Relaxed structures from a DFT study of these cases:
- an O vacancy with added H near the interface of Al2O3 on GaN(0001)
- an O vacancy near the interface of Al2O3 on GaN(0001)

They can include metastable forms and reference structures, such as a clean host or a free molecule. Learned potentials proposed many of the starting structures, and made any amorphous part.

A periodic cell (Al52Ga75H5N75O78, charge +1), relaxed in r2SCAN:
285
Lattice="11.4785 0 0 -0.4415 11.47 0 -0.3313 -0.3754 23.6772" pbc="T T T"
N 7.86 5.487 0.042
N 0.794 10.075 0.026
N 8.741 2.451 0.119
N 2.524 3.989 0.072
N 10.954 4.775 0.124
N 6.949 8.549 0.148
N 6.536 0.165 0.235
N 0.336 1.679 0.192
N 4.75 6.266 0.154
N 3.907 9.345 0.179
N 1.68 7.05 0.252
N 10.037 7.831 0.301
N 9.159 10.889 0.281
Ga 5.153 1.472 0.675
Ga 2.159 2.18 0.703
Ga 7.35 3.727 0.683
Ga 4.311 4.459 0.745
Ga 2.542 10.613 0.745
Ga 10.475 3 0.78
Ga 1.225 5.229 0.803
Ga 9.575 5.995 0.81
Ga 6.555 6.74 0.777
Ga 3.475 7.557 0.823
Ga 0.34 8.346 0.837
Ga 5.664 9.827 0.835
Ga 10.969 11.329 0.804
Ga 8.298 0.726 0.859
Ga 8.679 9.086 0.891
N 5.179 1.435 2.662
N 2.11 2.193 2.67
N 10.498 2.965 2.727
N 7.39 3.723 2.676
N 4.304 4.485 2.705
N 1.225 5.255 2.742
N 6.527 6.782 2.731
N 2.538 10.612 2.704
N 10.951 11.367 2.742
N 8.283 0.686 2.781
N 9.608 6.009 2.755
N 3.434 7.555 2.755
N 0.35 8.323 2.768
N 8.715 9.087 2.809
N 5.643 9.849 2.764
Ga 3.428 0.928 3.345
Ga 5.635 3.209 3.335
Ga 6.503 0.18 3.373
Ga 0.351 1.691 3.362
Ga 8.721 2.479 3.377
Ga 2.547 3.968 3.361
Ga 10.939 4.743 3.391
Ga 7.835 5.492 3.366
Ga 4.759 6.266 3.362
Ga 1.668 7.035 3.395
Ga 10.052 7.798 3.393
Ga 6.95 8.563 3.413
Ga 3.865 9.348 3.377
Ga 0.792 10.103 3.405
Ga 9.174 10.88 3.405
N 6.511 0.175 5.32
N 3.419 0.928 5.304
N 0.341 1.687 5.319
N 8.73 2.464 5.332
N 5.637 3.217 5.295
N 2.536 3.976 5.32
N 10.936 4.744 5.342
N 7.84 5.51 5.317
N 4.753 6.283 5.314
N 1.658 7.035 5.341
N 10.054 7.802 5.343
N 3.861 9.349 5.326
N 0.778 10.097 5.345
N 6.957 8.582 5.353
N 9.175 10.876 5.35
Ga 4.311 4.492 5.929
Ga 11.383 -0.092 5.989
Ga 8.278 0.676 5.971
Ga 5.181 1.441 5.952
Ga 2.099 2.193 5.973
Ga 10.5 2.958 5.978
Ga 7.398 3.732 5.961
Ga 1.218 5.254 5.986
Ga 9.603 6.017 5.969
Ga 6.524 6.79 5.957
Ga 3.425 7.56 5.954
Ga 0.337 8.312 5.988
Ga 8.736 9.086 5.98
Ga 5.627 9.866 5.968
Ga 2.538 10.62 5.975
N -0.087 -0.104 7.942
N 8.278 0.666 7.926
N 5.169 1.446 7.9
N 2.09 2.193 7.937
N 10.505 2.95 7.939
N 7.402 3.735 7.915
N 4.311 4.506 7.875
N 9.597 6.015 7.92
N 6.534 6.812 7.902
N 3.417 7.568 7.903
N 0.338 8.305 7.943
N 8.751 9.086 7.931
N 5.622 9.882 7.918
N 2.524 10.62 7.923
N 1.208 5.256 7.958
Ga 8.727 2.447 8.548
Ga 5.625 3.225 8.516
Ga 2.564 3.978 8.531
Ga 4.761 6.299 8.489
Ga 6.964 8.615 8.526
Ga 3.855 9.357 8.544
Ga 6.498 0.202 8.576
Ga 3.42 0.92 8.573
Ga 0.332 1.662 8.608
Ga 10.897 4.745 8.577
Ga 7.833 5.526 8.564
Ga 1.669 7.05 8.577
Ga 10.054 7.784 8.582
Ga 0.779 10.078 8.605
Ga 9.182 10.877 8.578
N 4.772 6.325 10.412
N 6.462 0.261 10.538
N 3.396 0.91 10.533
N 8.731 2.45 10.491
N 5.618 3.245 10.455
N 2.594 3.978 10.493
N 7.805 5.534 10.533
N 10.054 7.754 10.537
N 6.968 8.67 10.464
N 3.843 9.371 10.486
N 9.203 10.889 10.526
N 0.323 1.63 10.6
N 10.869 4.744 10.558
N 1.69 7.024 10.57
N 0.786 10.019 10.57
Ga 1.216 5.21 11.005
Ga 2.106 2.199 11.122
Ga 10.47 2.929 11.134
Ga 7.386 3.718 11.051
Ga 4.369 4.564 11.06
Ga 6.498 6.87 11.082
Ga 3.483 7.587 11.093
Ga 8.759 9.113 11.08
Ga 5.611 9.929 11.085
Ga 8.269 0.668 11.193
Ga 5.108 1.53 11.2
Ga 0.325 8.238 11.238
Ga 2.522 10.598 11.203
Ga 9.531 6.023 11.274
Ga -0.522 11.271 11.287
H 8.31 0.6 12.726
O 7.324 3.363 12.882
O 4.818 4.82 12.894
O 1.109 5.004 12.853
O 6.573 7.381 12.855
O 3.892 7.514 12.9
O 9.056 8.982 12.916
O 5.29 10.012 12.905
O 4.662 2.038 13.006
O 1.864 2.38 12.957
O 10.438 3.008 13.09
O 9.06 6.153 13.147
O 0.205 7.862 13.144
O -0.256 10.718 13.095
O 2.533 10.803 13.085
Al 0.617 3.49 13.727
Al 8.141 7.682 13.654
Al 5.637 3.373 13.753
Al 5.279 8.41 13.814
Al 8.766 2.941 13.89
Al 4.05 6.066 13.918
Al 0.866 6.401 13.902
Al 10.542 9.228 14.039
Al 4.115 10.907 13.987
Al 3.035 2.35 14.325
Al 1.125 11.114 14.304
O 2.443 6.259 14.75
O 8.68 1.372 14.75
O 6.937 8.656 14.843
O -0.234 5.42 14.929
Al 9.4 5.777 14.924
O 5.582 0.478 14.986
O 4.154 3.671 14.97
O 4.204 9.419 15.017
O 3.142 0.705 15.147
O 5.085 6.862 15.103
O 9.557 7.686 15.129
O 0.474 0.771 15.205
O 6.67 3.004 15.236
O 1.493 3.111 15.248
O 8.994 4.074 15.175
O 0.696 9.57 15.233
O 9.446 10.31 15.193
Al 10.191 0.57 15.369
Al 7.049 1.202 15.575
O 7.576 5.975 15.706
Al 7.956 9.698 15.89
Al 6.551 7.341 16.105
Al 7.465 4.252 16.282
Al 2.574 6.763 16.447
Al 4.525 0.852 16.482
O 7.29 11.145 16.547
Al 0.722 2.096 16.582
Al 3.672 9.161 16.638
Al 4.294 4.007 16.701
Al -0.019 5.341 16.697
O 10.386 1.67 16.751
O 0.838 6.97 16.84
Al 0.735 8.891 16.852
O 9.807 5.919 17.027
Al 9.461 7.663 17.059
O 7.84 8.359 17.095
O 6.144 1.445 17.204
O 3.813 2.394 17.255
H 4.753 6.871 17.288
O 5.889 4.532 17.366
O 3.216 5.35 17.37
O 10.558 8.98 17.446
O 3.947 10.738 17.442
O 0.268 3.788 17.463
O 5.348 7.614 17.517
O 8.51 3.879 17.762
Al 9.507 2.481 18
Al 7.152 0.377 18.063
O 1.528 1.407 18.076
O 1.521 9.716 18.323
O 8.511 1.198 18.729
Al 9.05 5.386 18.728
Al 3.319 2.303 18.954
Al 1.549 -0.057 19.101
O 9.624 7.263 19.075
Al 5.894 4.584 19.196
Al 10.215 9.327 19.165
O 5.899 10.805 19.229
Al 0.345 3.527 19.33
Al 4.099 10.646 19.339
O -0.618 11.037 19.263
O 10.587 2.256 19.406
O 2.184 3.675 19.351
O 10.697 4.994 19.447
Al 2.895 5.326 19.394
O 1.622 6.624 19.442
Al 5.055 7.625 19.363
O 3.721 8.798 19.358
O 8.669 10.193 19.406
O 3.38 0.561 19.546
O 4.622 5.939 19.492
Al 1.91 8.423 19.633
Al 9.899 0.55 19.669
O 4.846 3.202 19.673
O 7.515 5.203 19.718
Al -0.246 6.688 19.863
Al 7.108 9.752 19.911
O 6.562 8.139 19.965
O 0.102 8.516 20.063
O 1.594 -0.333 21.082
O 6.745 2.045 21.349
O 0.534 3.631 21.277
O 3.009 5.136 21.32
O 3.973 10.593 21.294
O 9.371 0.665 21.405
O 2.038 8.613 21.449
O 3.392 2.254 21.527
O 5.801 4.735 21.547
Al 5.25 2.899 21.561
O 8.961 3.854 21.577
O 10.774 6.32 21.584
O 4.819 7.628 21.624
Al 3.149 0.431 21.666
Al 7.593 5.121 21.673
O 8.012 6.915 21.741
O 10.016 9.262 21.72
O 7.232 9.804 21.673
Al 0.478 9.579 21.765
Al 8.354 2.134 21.916
Al 2.226 3.62 21.861
Al 10.61 4.507 21.924
Al 6.656 8.091 21.914
Al 4.469 5.859 21.977
Al 3.646 8.994 22.018
Al 8.781 10.506 22.141
Al 9.614 7.527 22.161
H -0.025 1.286 22.848
H 6.251 -0.238 22.892
H 1.35 6.697 22.909
N 3.088 0.49 23.637
N 5.256 2.849 23.643

A periodic cell (Al52Ga75H5N75O78, charge -1), relaxed in r2SCAN:
285
Lattice="11.4785 0 0 -0.4415 11.47 0 -0.3313 -0.3754 23.6772" pbc="T T T"
N 3.465 0.898 0
N 5.638 3.235 0.019
N 2.555 4.002 0.047
N 8.779 2.453 0.14
N 10.991 4.777 0.069
N 7.902 5.491 0.067
N 0.816 10.095 0.065
N 6.57 0.165 0.244
N 0.367 1.684 0.196
N 4.783 6.251 0.218
N 7.007 8.537 0.178
N 3.939 9.357 0.19
N 1.718 7.061 0.259
N 10.09 7.827 0.295
N 9.186 10.876 0.279
Ga 5.194 1.478 0.687
Ga 2.189 2.2 0.688
Ga 7.395 3.735 0.696
Ga 2.583 10.627 0.733
Ga 8.333 0.72 0.85
Ga 10.519 3.015 0.754
Ga 4.33 4.453 0.753
Ga 1.253 5.235 0.763
Ga 9.627 5.99 0.784
Ga 6.592 6.738 0.791
Ga 3.513 7.572 0.822
Ga 0.383 8.358 0.833
Ga 5.699 9.815 0.818
Ga 10.991 11.34 0.798
Ga 8.724 9.072 0.887
N 5.21 1.435 2.681
N 2.133 2.2 2.672
N 10.527 2.971 2.717
N 7.42 3.724 2.696
N 4.324 4.479 2.724
N 1.248 5.258 2.725
N 9.641 6.008 2.747
N 2.564 10.618 2.711
N 10.971 11.373 2.747
N 8.311 0.684 2.782
N 6.556 6.779 2.752
N 3.459 7.558 2.766
N 0.378 8.326 2.774
N 8.749 9.084 2.815
N 5.672 9.848 2.766
Ga 3.451 0.933 3.336
Ga 5.66 3.21 3.336
Ga 6.529 0.177 3.366
Ga 0.374 1.696 3.35
Ga 8.752 2.478 3.366
Ga 2.563 3.973 3.352
Ga 10.968 4.745 3.376
Ga 7.87 5.493 3.362
Ga 4.782 6.264 3.354
Ga 1.693 7.034 3.383
Ga 10.083 7.794 3.384
Ga 6.978 8.563 3.403
Ga 3.89 9.353 3.367
Ga 0.818 10.109 3.393
Ga 9.2 10.878 3.397
N 6.527 0.174 5.32
N 3.432 0.929 5.303
N 0.355 1.688 5.315
N 8.749 2.461 5.329
N 5.652 3.216 5.301
N 2.547 3.977 5.317
N 10.953 4.741 5.335
N 7.862 5.507 5.319
N 4.77 6.28 5.314
N 1.674 7.031 5.338
N 10.072 7.796 5.339
N 3.877 9.348 5.324
N 0.793 10.097 5.343
N 9.191 10.873 5.348
N 6.975 8.579 5.35
Ga 5.194 1.439 5.945
Ga 4.321 4.491 5.922
Ga 6.54 6.785 5.947
Ga 3.442 7.557 5.942
Ga -0.08 -0.092 5.979
Ga 8.293 0.674 5.96
Ga 2.112 2.195 5.964
Ga 10.515 2.958 5.971
Ga 7.414 3.729 5.952
Ga 1.232 5.25 5.981
Ga 9.622 6.013 5.963
Ga 0.354 8.31 5.977
Ga 8.753 9.081 5.966
Ga 5.643 9.862 5.956
Ga 2.553 10.62 5.965
N -0.08 -0.104 7.936
N 8.282 0.662 7.917
N 5.171 1.442 7.895
N 2.093 2.194 7.927
N 10.508 2.949 7.934
N 7.405 3.73 7.906
N 4.308 4.502 7.869
N 9.606 6.007 7.915
N 6.54 6.804 7.896
N 3.427 7.56 7.893
N 0.345 8.298 7.934
N 8.76 9.079 7.917
N 5.63 9.875 7.906
N 2.53 10.616 7.917
N 1.212 5.248 7.954
Ga 8.729 2.445 8.539
Ga 5.623 3.225 8.506
Ga 2.566 3.973 8.54
Ga 4.767 6.288 8.488
Ga 6.973 8.608 8.511
Ga 3.863 9.348 8.53
Ga 6.5 0.195 8.563
Ga 3.416 0.921 8.568
Ga 0.339 1.666 8.602
Ga 10.903 4.74 8.583
Ga 7.841 5.518 8.557
Ga 1.679 7.04 8.563
Ga 10.058 7.776 8.572
Ga 0.782 10.073 8.592
Ga 9.185 10.87 8.56
N 5.602 3.246 10.434
N 4.775 6.308 10.411
N 6.975 8.66 10.443
N 6.456 0.245 10.52
N 3.375 0.912 10.522
N 8.718 2.446 10.479
N 2.585 3.971 10.501
N 7.808 5.522 10.521
N 1.695 7.011 10.542
N 10.048 7.741 10.524
N 3.846 9.357 10.469
N 9.195 10.878 10.503
N 0.319 1.641 10.584
N 10.868 4.737 10.565
N 0.778 10.01 10.559
Ga 7.364 3.712 11.042
Ga 1.215 5.208 11.027
Ga 10.453 2.921 11.139
Ga 4.354 4.555 11.088
Ga 6.504 6.859 11.068
Ga 3.482 7.571 11.089
Ga 8.758 9.101 11.075
Ga 5.617 9.909 11.074
Ga -0.091 -0.179 11.246
Ga 8.261 0.659 11.168
Ga 5.104 1.521 11.183
Ga 2.095 2.205 11.167
Ga 0.329 8.213 11.204
Ga 2.525 10.59 11.164
Ga 9.526 6.011 11.288
H 8.314 0.583 12.697
O 6.594 7.371 12.825
O 4.653 2 12.938
O 7.242 3.354 12.86
O 4.705 4.792 12.938
O 1.107 5.032 12.866
O 3.86 7.491 12.887
O 9.058 8.961 12.913
O 5.322 9.953 12.892
O 1.757 2.412 12.99
O 2.547 10.763 13.045
O 10.348 2.986 13.083
O 9.045 6.115 13.149
O 0.189 7.814 13.086
O -0.31 10.843 13.061
Al 8.14 7.65 13.677
Al 5.522 3.327 13.755
Al 0.46 3.596 13.797
Al 5.295 8.333 13.824
Al 8.654 2.907 13.868
Al 3.96 6.079 13.964
Al 0.836 6.399 13.976
Al 10.562 9.148 13.978
Al 4.121 10.775 13.965
Al 1.132 11.104 14.201
Al 2.826 2.336 14.428
O 8.539 1.319 14.708
O 2.391 6.261 14.832
O 6.973 8.613 14.844
O -0.268 5.217 14.865
O 5.421 0.449 14.986
O 4.023 3.563 15.003
Al 9.347 5.719 14.96
O 5.115 6.83 15.03
O 4.204 9.331 14.991
O 0.601 9.545 15.01
O 2.939 0.684 15.144
O 9.669 7.632 15.087
O 6.582 2.959 15.208
O 8.916 4.008 15.161
O 1.262 2.938 15.284
O 9.439 10.269 15.272
Al 9.988 0.559 15.403
O 0.345 0.468 15.531
Al 6.905 1.153 15.58
O 7.525 5.944 15.646
Al 7.934 9.613 15.972
Al 6.498 7.317 16.139
Al 7.388 4.228 16.249
Al 4.375 0.753 16.52
Al 0.039 10.258 16.5
O 7.209 11.089 16.529
Al 2.432 6.772 16.625
Al 0.564 2.042 16.738
Al 4.196 3.962 16.734
Al -0.074 5.177 16.685
Al 3.862 8.94 16.679
O 10.203 1.652 16.772
O 9.74 5.819 16.944
O 0.716 6.666 16.944
Al 9.675 7.631 17.034
O 7.982 8.229 17.069
O 6.028 1.377 17.19
O 3.698 2.333 17.324
O 5.841 4.488 17.31
O 3.127 5.236 17.425
O 5.378 8.048 17.361
O 10.547 9.141 17.44
O 3.862 10.639 17.413
H 1.164 10.9 17.362
O 0.172 3.673 17.498
O 8.406 3.843 17.753
Al 6.985 0.268 18.07
Al 9.32 2.418 18.075
O 1.215 1.611 18.416
O 8.37 1.076 18.737
Al 9.086 5.35 18.691
O 9.739 7.231 18.958
Al 3.496 2.393 19.106
Al 5.95 4.618 19.131
Al 5.151 7.612 19.057
Al 10.224 9.284 19.201
O 1.989 10.013 19.18
O 5.756 10.704 19.236
Al 1.517 0.046 19.31
Al 0.405 3.253 19.303
Al 3.776 10.505 19.328
Al 2.956 5.35 19.365
O 4.714 5.941 19.402
O -0.651 11.01 19.358
O 10.378 2.228 19.474
O 2.273 3.681 19.479
O 10.699 4.911 19.474
O 1.674 6.594 19.51
O 8.629 10.121 19.453
O 3.391 0.722 19.648
O 3.819 8.595 19.592
Al 9.798 0.474 19.69
O 4.992 3.229 19.698
O 7.558 5.211 19.706
Al -0.165 6.635 19.788
Al 1.974 8.374 19.767
Al 7.018 9.708 19.912
O 6.553 8.058 19.974
O 0.13 8.478 20.031
O 1.51 -0.144 21.292
O 0.556 3.506 21.271
O 3.081 5.181 21.341
O 3.896 10.593 21.335
O 9.331 0.621 21.435
O 6.77 2.029 21.412
O 10.822 6.302 21.541
O 3.507 2.322 21.593
Al 5.315 2.935 21.615
O 8.966 3.843 21.589
O 5.849 4.756 21.611
O 1.997 8.575 21.594
Al 3.18 0.485 21.687
Al 7.631 5.126 21.667
O 8.071 6.906 21.749
O 10.051 9.25 21.724
O 7.209 9.763 21.682
Al 2.274 3.65 21.792
Al 10.644 4.482 21.809
O 4.886 7.608 21.822
Al 0.516 9.644 21.79
Al 8.385 2.123 21.933
Al 6.666 8.045 21.908
Al 4.521 5.879 22.035
Al 3.671 8.958 21.984
Al 9.686 7.507 22.145
Al 8.768 10.455 22.131
H 6.27 -0.234 22.899
H 0.038 1.273 22.852
H 1.395 6.742 22.916

A periodic cell (Al52Ga75H5N75O78, charge +3), relaxed in r2SCAN:
285
Lattice="11.4785 0 0 -0.4415 11.47 0 -0.3313 -0.3754 23.6772" pbc="T T T"
N 7.836 5.488 0.039
N 0.78 10.082 0.048
N 8.725 2.446 0.114
N 2.516 4.007 0.101
N 10.939 4.781 0.127
N 6.524 0.167 0.239
N 0.321 1.683 0.198
N 4.724 6.257 0.17
N 6.939 8.541 0.165
N 3.888 9.36 0.209
N 1.666 7.06 0.271
N 10.02 7.832 0.315
N 9.143 10.877 0.309
Ga 5.145 1.479 0.681
Ga 2.137 2.194 0.721
Ga 7.342 3.727 0.683
Ga 10.46 3.006 0.777
Ga 4.3 4.464 0.772
Ga 1.204 5.244 0.819
Ga 9.559 5.995 0.813
Ga 6.532 6.741 0.788
Ga 3.46 7.568 0.84
Ga 5.654 9.825 0.844
Ga 2.529 10.625 0.765
Ga 10.954 11.336 0.815
Ga 8.285 0.726 0.864
Ga 0.323 8.352 0.853
Ga 8.659 9.075 0.911
N 5.17 1.447 2.667
N 2.098 2.206 2.685
N 10.488 2.974 2.727
N 7.38 3.73 2.677
N 4.294 4.492 2.726
N 6.512 6.786 2.742
N 2.526 10.626 2.722
N 8.273 0.694 2.787
N 1.213 5.266 2.757
N 9.595 6.015 2.76
N 3.422 7.563 2.772
N 0.338 8.333 2.783
N 8.704 9.091 2.826
N 5.633 9.857 2.775
N 10.942 11.377 2.753
Ga 3.418 0.941 3.348
Ga 5.627 3.218 3.339
Ga 6.492 0.188 3.369
Ga 0.339 1.701 3.364
Ga 8.713 2.488 3.37
Ga 2.534 3.981 3.369
Ga 10.926 4.751 3.391
Ga 7.824 5.5 3.364
Ga 4.747 6.275 3.371
Ga 1.656 7.047 3.403
Ga 10.043 7.804 3.398
Ga 6.939 8.569 3.415
Ga 3.854 9.359 3.38
Ga 0.78 10.114 3.412
Ga 9.165 10.886 3.402
N 6.503 0.188 5.322
N 3.412 0.943 5.313
N 0.336 1.7 5.327
N 8.728 2.478 5.33
N 5.63 3.233 5.304
N 2.528 3.991 5.334
N 10.93 4.756 5.35
N 7.835 5.525 5.32
N 4.743 6.296 5.329
N 3.851 9.362 5.336
N 1.649 7.049 5.354
N 10.05 7.815 5.352
N 6.952 8.593 5.359
N 0.771 10.11 5.359
N 9.172 10.886 5.351
Ga 8.277 0.687 5.945
Ga 5.175 1.455 5.94
Ga 7.396 3.746 5.943
Ga 4.302 4.505 5.929
Ga 6.517 6.802 5.949
Ga 11.377 -0.079 5.984
Ga 2.093 2.209 5.969
Ga 10.496 2.971 5.969
Ga 1.211 5.269 5.985
Ga 9.598 6.032 5.96
Ga 3.414 7.574 5.952
Ga 0.331 8.326 5.991
Ga 8.732 9.098 5.971
Ga 5.621 9.876 5.952
Ga 2.53 10.636 5.97
N 8.283 0.68 7.904
N 5.169 1.465 7.9
N 10.51 2.965 7.943
N 7.407 3.756 7.904
N 4.301 4.522 7.892
N 9.598 6.037 7.919
N 6.527 6.827 7.905
N 3.406 7.585 7.915
N 8.75 9.103 7.933
N 5.619 9.893 7.911
N 2.519 10.642 7.932
N -0.088 -0.085 7.95
N 2.091 2.214 7.95
N 1.205 5.275 7.972
N 0.337 8.321 7.96
Ga 6.51 0.214 8.522
Ga 8.726 2.459 8.509
Ga 5.635 3.247 8.482
Ga 2.551 3.999 8.531
Ga 7.836 5.546 8.536
Ga 4.753 6.319 8.47
Ga 6.964 8.63 8.504
Ga 3.851 9.375 8.52
Ga 3.42 0.941 8.556
Ga 0.338 1.678 8.595
Ga 10.893 4.765 8.56
Ga 1.662 7.064 8.583
Ga 10.051 7.804 8.576
Ga 0.773 10.097 8.599
Ga 9.178 10.895 8.559
N 5.646 3.271 10.439
N 4.762 6.345 10.413
N 6.49 0.27 10.486
N 3.414 0.941 10.549
N 8.728 2.458 10.456
N 2.581 4.001 10.532
N 10.858 4.763 10.549
N 7.81 5.564 10.518
N 10.052 7.783 10.546
N 6.964 8.687 10.459
N 3.843 9.395 10.479
N 9.198 10.912 10.52
N 0.345 1.651 10.623
N 1.687 7.038 10.614
N 0.784 10.046 10.582
Ga 7.424 3.747 11.009
Ga 4.375 4.573 10.998
Ga 1.186 5.227 11.041
Ga 6.498 6.888 11.032
Ga 5.614 9.961 11.024
Ga 5.168 1.532 11.093
Ga 2.115 2.22 11.116
Ga 10.456 2.941 11.076
Ga 3.482 7.617 11.07
Ga 8.752 9.138 11.066
Ga 8.274 0.69 11.172
Ga 0.319 8.268 11.243
Ga 2.525 10.62 11.17
Ga -0.096 -0.18 11.269
Ga 9.533 6.048 11.251
H 8.253 0.651 12.71
O 6.53 7.368 12.845
O 7.441 3.47 12.874
O 4.838 4.812 12.869
O 0.947 4.976 12.901
O 3.966 7.598 12.908
O 8.979 9.02 12.925
O 5.312 10.099 12.87
O 4.871 2.041 12.952
O 10.443 2.913 13.023
O 1.996 2.394 13.072
O -0.33 10.75 13.107
O 2.534 10.822 13.078
O 9.039 6.177 13.15
O 0.182 7.915 13.155
Al 8.097 7.68 13.624
Al 0.603 3.374 13.652
Al 5.772 3.475 13.694
Al 5.349 8.522 13.699
Al 4.07 6.088 13.785
Al 8.851 2.988 13.908
Al 0.846 6.437 13.92
Al 10.491 9.228 14.034
Al 4.1 10.869 14.01
Al 3.449 2.158 14.059
Al 1.101 11.128 14.245
O 2.482 6.229 14.611
O 8.692 1.38 14.776
Al 9.373 5.921 14.923
O 6.83 8.464 14.922
O 5.635 0.452 14.978
O 4.251 3.485 14.975
O 4.334 9.383 15.049
O 3.243 0.705 15.107
O 0.502 0.829 15.136
O -0.268 5.872 15.113
O 9.397 7.792 15.136
O 6.829 3.119 15.169
O 9.369 4.09 15.22
O 0.693 9.663 15.225
Al 10.209 0.509 15.304
O 4.861 6.517 15.346
O 9.36 10.291 15.272
Al 7.037 1.357 15.449
O 0.695 3.376 15.4
O 7.555 5.831 15.625
Al 8.04 9.357 15.971
Al 10.962 4.483 16.223
Al 3.214 6.578 16.186
Al 6.468 7.129 16.203
Al 7.462 4.227 16.434
Al 4.561 0.907 16.501
Al 0.583 1.957 16.647
Al 5.125 9.684 16.591
Al 4.358 3.94 16.708
O 6.817 10.457 16.727
O 10.338 1.365 16.811
O 1.94 7.646 16.891
Al 0.887 9.176 16.877
O 6.35 1.451 17.088
O 9.833 5.766 17.091
Al 9.568 7.489 17.241
O 7.889 8.017 17.166
O 3.891 2.353 17.318
O 3.224 5.21 17.3
O 5.26 8.029 17.321
O 5.926 4.527 17.403
O 10.731 8.8 17.457
O 4.144 10.86 17.474
O -0.18 3.465 17.639
H 1.683 7.127 17.708
O 8.534 3.739 17.784
Al 7.144 0.262 18.049
O 1.517 1.351 18.048
Al 9.624 2.38 18.047
O 1.575 9.843 18.393
O 8.548 1.044 18.635
Al 9.09 5.258 18.779
Al 3.313 2.324 19.009
O 9.687 7.207 19.103
Al 5.02 7.699 19.081
Al 1.531 -0.033 19.18
Al 10.257 9.268 19.18
O 2.096 3.669 19.272
Al 5.862 4.655 19.288
Al 2.891 5.296 19.337
O 1.606 6.644 19.287
O 8.662 10.057 19.346
O 5.904 10.828 19.336
O -0.631 10.975 19.271
O 4.588 6.021 19.354
O 3.706 8.838 19.407
Al 4.093 10.671 19.419
Al 0.27 3.432 19.457
O 3.369 0.591 19.579
O 10.543 2.116 19.575
O 10.68 4.923 19.608
Al 9.849 0.427 19.699
O 4.781 3.273 19.676
O 7.537 5.175 19.705
Al 1.929 8.482 19.669
Al -0.226 6.651 19.906
O 6.46 8.096 19.927
Al 7.098 9.679 19.918
O 0.134 8.492 20.083
O 1.572 -0.317 21.112
O 6.727 2.11 21.317
O 0.542 3.592 21.335
O 2.995 5.148 21.261
O 3.944 10.617 21.34
O 9.267 0.584 21.405
O 3.371 2.281 21.526
O 5.769 4.793 21.476
O 2.033 8.611 21.479
Al 5.226 2.927 21.585
O 8.949 3.848 21.593
O 10.805 6.341 21.628
Al 3.127 0.45 21.711
Al 7.588 5.116 21.689
O 8.005 6.907 21.724
O 4.8 7.633 21.728
O 10.015 9.253 21.721
O 7.233 9.724 21.67
Al 0.469 9.579 21.801
Al 8.334 2.121 21.91
Al 2.224 3.644 21.91
Al 10.6 4.512 21.921
Al 6.608 8.043 21.918
Al 4.429 5.895 21.997
Al 3.647 8.996 22.046
Al 9.602 7.523 22.178
Al 8.747 10.456 22.181
H 6.231 -0.241 22.895
H -0.028 1.291 22.854
H 1.326 6.714 22.928
N 5.242 2.863 23.638
N 3.069 0.51 23.66
